* Al2Po3 (Imm2): r2SCAN+rVV10 effective mass of electrons 0.10 m₀
* CsLiPtBr6 (P312): r2SCAN+rVV10 effective mass of electrons 5.30 m₀
* CsCoC4O4 (I-4): DFT (r2SCAN) effective mass of electrons 2.30 m₀
* potassium copper phosphide (K5CuP2) (R-3m): r2SCAN+rVV10 effective mass of electrons 0.29 m₀
* Sr4Al6O12S (I-43m): DFT (r2SCAN) effective mass of electrons 0.44 m₀
* Na5CaBr7 (Cmcm): r2SCAN+rVV10 effective mass of electrons 1.10 m₀
* Cs2GdScSe4 (P-3m1): r2SCAN+rVV10 effective mass of electrons 0.70 m₀
* Mg30CrSnO32 (P4/mmm): r2SCAN+U effective mass of electrons 0.82 m₀
* lithium magnesium nickel oxide (Li3MgNi3O8) (P1): r2SCAN+U effective mass of electrons 2.00 m₀
* rubidium potassium tin sulfide (RbKSnS3) (P-1): r2SCAN+rVV10 effective mass of electrons 0.50 m₀
* anticotunnite caesium sulfide: r2SCAN+rVV10 effective mass of electrons 0.36 m₀
* C16H13N3O (Pc): r2SCAN+rVV10 effective mass of electrons 3.40 m₀
* lithium americium oxide (Li5AmO5) (C2/m): DFT (r2SCAN) effective mass of electrons 5.30 m₀
* calcium manganese nitride (Ca2MnN3) (P-1): DFT (r2SCAN) effective mass of electrons 2.40 m₀
* rubidium zirconium chloride (RbZrCl5) (C2/c): r2SCAN+rVV10 effective mass of electrons 1.70 m₀
* palladium vanadium oxide (PdV2O6) (C2/m): DFT (r2SCAN) effective mass of electrons 1.60 m₀
* barium gallium chloride (BaGa2Cl8) (P2/c): r2SCAN+rVV10 effective mass of electrons 0.66 m₀
* lanthanum ruthenium bromide (La7RuBr12) (R-3): r2SCAN+rVV10 effective mass of electrons 8.60 m₀
* CsLa(SeO3)2 (C2/c): DFT (r2SCAN) effective mass of electrons 2.60 m₀
* lanthanum molybdenum oxide (La2Mo2O7) (I41/a): r2SCAN+U effective mass of electrons 1.90 m₀
* niobium vanadium sulfide (NbVS4) (Pm): r2SCAN+rVV10 effective mass of electrons 4.70 m₀
* cerium zirconium sulfide (Ce2ZrS5) (Pnma): DFT (r2SCAN) effective mass of electrons 1.30 m₀
* palladium gold fluoride (PdAuF6) (P21/c): DFT (r2SCAN) effective mass of electrons 4.10 m₀
* Rb2SiSe3 (C2/m): r2SCAN+rVV10 effective mass of electrons 0.91 m₀
* Na2Mo3Te3O16 (C2): DFT (r2SCAN) effective mass of electrons 20.00 m₀
* Sr2(SeO4)F2 (C2/c): DFT (r2SCAN) effective mass of electrons 0.67 m₀
* Cu3(PO4)2 (copper phosphate) (P21/c): DFT (r2SCAN) effective mass of electrons 18.00 m₀
* lithium gadolinium molybdenum oxide (LiGd2MoO6) (C2/m): r2SCAN+U effective mass of electrons 6.70 m₀
* barium zinc chromium fluoride (BaZnCrF7) (P21/c): r2SCAN+U effective mass of electrons 15.00 m₀
* CdGa2Br2Cl2 (C2/m): r2SCAN+rVV10 effective mass of electrons 0.53 m₀
* LiLaOS (P4/nmm): DFT (r2SCAN) effective mass of electrons 0.74 m₀
* cobalt palladium oxide (CoPdO3) (R-3): r2SCAN+U effective mass of electrons 3.10 m₀